Simulation summary

Crystal & Space group & Functional & Calculated band gap [eV] \\
\hline
ordered Zn$_{0.2}$Cd$_{0.8}$S$_{0.2}$Se$_{0.8}$ & Imm2 & DD-RSH-CAM & 2.06 \\